First-principles data

DFT-PBEsol run on Hf3Si3N8 (P-6) finished: CBM effective mass = 0.43 m_e
DFT (LDA) run on ordered CdS0.125Se0.875 (Pm), applied [100]–[010] shear of +3% finished: CBM effective mass = 0.05 m_e
mBJ run on ordered SnHf0.5Ti0.5O3 (Amm2), same cell size and shape as Pb2HfTiO6 (remark: doubtful) finished: CBM effective mass = 1.35 m_e
DFT (LDA) run on TiHfZrSr3O9 (Amm2) finished: CBM effective mass = 0.64 m_e